hybrid DFT (HSE06) predicts that KCu$_2$PdBr$_8$ in P$\bar{1}$, triclinic has a calculated minimum direct band gap of 0.47 eV.